Calculated properties

1. Rb2WO2F4 (C2/m): r2SCAN CBM effective mass 16.00 mₑ
2. CuCoTeO6 (Pc, monoclinic): r²SCAN+U CBM effective mass 5.20 mₑ
3. KEu2I5 (P2_1/c, monoclinic): r²SCAN+rVV10 CBM effective mass 1.60 mₑ
4. C12H9Cl3INO (P-1, triclinic): r²SCAN+rVV10 CBM effective mass 6.70 mₑ
5. Cs2Ca(TeO3)2 (R-3m): r2SCAN CBM effective mass 2.10 mₑ
6. C10H7BF2N2O2 (P-1, triclinic): r²SCAN+rVV10 CBM effective mass 5.90 mₑ
7. KScSnBr6 (P-31c, trigonal): r²SCAN+rVV10 CBM effective mass 27.00 mₑ
8. CsTi(C2O4)2·5H2O (P2_1/m, monoclinic): r²SCAN+U+rVV10 CBM effective mass 4.70 mₑ
9. Ba2TiSe4 (P2_1/m, monoclinic): r²SCAN+rVV10 CBM effective mass 1.90 mₑ
10. Bi2ZnTiO6 (P4mm): r²SCAN+rVV10 CBM effective mass 0.44 mₑ
11. LiAgMn2Br6 (R3, rhombohedral): r²SCAN+U+rVV10 CBM effective mass 0.34 mₑ
12. Cs2CoRhS4 (Fddd, orthorhombic): r²SCAN+rVV10 CBM effective mass 6.30 mₑ
13. FrLiNd2O4 (Cmcm): r2SCAN CBM effective mass 0.64 mₑ
14. Cs3K2InCl6 (C2/m): r²SCAN+rVV10 CBM effective mass 0.89 mₑ
15. LaPuO2I2 (P4mm, tetragonal): r²SCAN+rVV10 CBM effective mass 13.00 mₑ
16. Sn2S3 (tin sesquisulfide) (P2_1/m, monoclinic): r²SCAN+rVV10 CBM effective mass 0.47 mₑ
17. In(TeO3)Br (P21/c): r²SCAN+rVV10 CBM effective mass 0.97 mₑ
18. BaGa3Cr9O19 (P6_3mc, hexagonal): r²SCAN+U CBM effective mass 2.30 mₑ
19. C16H20N2O6 (P-1, triclinic): r²SCAN+rVV10 CBM effective mass 6.20 mₑ
20. PbMo(BO3)2 (R-3, rhombohedral): r²SCAN+U CBM effective mass 2.90 mₑ
21. C20H20AgF6N4P (I-4, tetragonal): r²SCAN+rVV10 CBM effective mass 4.10 mₑ
22. LiWBr6 (C2/m, monoclinic): r²SCAN+U+rVV10 CBM effective mass 3.10 mₑ
23. Ca2InGaSe5 (Cmc2_1, orthorhombic): r²SCAN+rVV10 CBM effective mass 0.38 mₑ
24. Cs3Eu2I2Br5 (I4/mmm): r²SCAN+rVV10 CBM effective mass 0.60 mₑ